Calculations on the (112̄0) As1 In5 P2 Sb2 surface in R3m, #160 (6.5 Å thick film) with r2SCAN yield an electron affinity of 4.41 eV.